{"compound": "La5U2S12", "space_group": "C2/m", "method": "r2SCAN+rVV10", "sizes of spin moments (with spin-orbit coupling, U) [μB]": 1.39}
{"compound": "Na3NdAc2Te6", "space_group": "C2/m", "method": "r2SCAN+rVV10", "remark": "4f levels left out", "theoretical least direct gap [eV]": 1.86, "theoretical band gap with spin-orbit coupling [eV]": 1.50, "theoretical least direct gap with spin-orbit coupling [eV]": 1.65}
{"compound": "yttrium triformate", "space_group": "R3m", "method": "r2SCAN", "mean Bader charge (Y) [e]": 2.37, "mean Bader charge (H) [e]": 0.14, "mean Bader charge (C) [e]": 1.67, "mean Bader charge (O) [e]": -1.30}
{"compound": "PrTa3O9", "space_group": "P21/m", "method": "r2SCAN", "elastic constant (C11) [GPa]": 260, "elastic constant (C12) [GPa]": 59.0, "elastic constant (C13) [GPa]": 122, "elastic constant (C22) [GPa]": 377, "elastic constant (C23) [GPa]": 37.2, "elastic constant (C33) [GPa]": 238}
{"compound": "Mg3Ni2Pd", "space_group": "P4/mmm", "method": "r2SCAN", "states at the Fermi level per eV per atom of its element (Ni 3d)": 0.30, "states at the Fermi level per eV per atom of its element (Pd 4d)": 0.15}
{"compound": "Ni7Ge8", "space_group": "P2/m", "method": "r2SCAN", "plasma frequency [eV]": 4.18, "rms Fermi velocity [×10⁵ m/s]": 5.38, "resistivity times mean free path [×10⁻¹⁶ Ω m²]": 16.0, "lowest plasma frequency [eV]": 2.43, "highest plasma frequency [eV]": 5.59, "resistivity times mean free path along best axis [×10⁻¹⁶ Ω m²]": 9.51}
{"compound": "La2NiAg", "space_group": "P21/m", "method": "r2SCAN", "volume [Å³/atom]": 25.9}
{"compound": "Na2Hg2PoO6", "space_group": "C2/m", "method": "r2SCAN", "distance to the next valence band [eV]": 0.00}
{"compound": "Sr3O2(PO4)", "space_group": "Cmc21", "method": "r2SCAN", "electrons per atom (filled shells, P 3p)": 1.1, "band centre from the valence band top (filled shells, P 3p) [eV]": -5.41, "electrons per atom (filled shells, O 2p)": 5.1, "band centre from the valence band top (filled shells, O 2p) [eV]": -2.29}
{"compound": "Na2Zn3SnAs4", "space_group": "Cm", "system": "119Sn Mössbauer spectrum", "method": "r2SCAN", "isomer shift against CaSnO3 or SnO2 (Sn) [mm/s]": 1.79, "quadrupole splitting (Sn) [mm/s]": 0.35, "field gradient Vzz (Sn) [×10²¹ V/m²]": -4.20, "field gradient's asymmetry (Sn)": 0.04}
{"compound": "SrFe4Am3O12", "space_group": "Pm", "method": "r2SCAN+U", "magnetisation [T]": 0.84, "spin polarisation at Fermi level [%]": 100}
{"compound": "Cu2ZnSnSeS3", "space_group": "P1", "method": "r2SCAN", "bulk over shear modulus": 2.40, "longitudinal sound speed [km/s]": 4.83, "transverse sound speed [km/s]": 2.50, "mean sound speed [km/s]": 2.80, "Debye temperature [K]": 304, "minimum lattice thermal conductivity [W/(m K)]": 0.73}
{"compound": "Nb3Al2C", "space_group": "P4132", "method": "r2SCAN", "mean Bader charge (Nb) [e]": 0.75, "mean Bader charge (Al) [e]": -0.21, "mean Bader charge (C) [e]": -1.84}
{"compound": "CsNiScBr6", "space_group": "P312", "method": "r2SCAN+U+rVV10", "hole mass (in the ab plane) [m_e]": 2.4, "hole mass (along c) [m_e]": 24}
{"compound": "Ag2Cu3F8", "space_group": "C2/m", "method": "r2SCAN", "formation energy [eV/atom]": -1.57}
{"compound": "V2MoRu", "space_group": "Fm-3m", "method": "r2SCAN", "mean Bader basin volume (V) [Å³]": 9.8, "mean Bader basin volume (Mo) [Å³]": 16.6, "mean Bader basin volume (Ru) [Å³]": 18.8}